* Al6PAs5 in C2: vdW-DF-cx (remark: doubtful: it includes the strain energy of another functional's geometry) E_f -0.5 eV/atom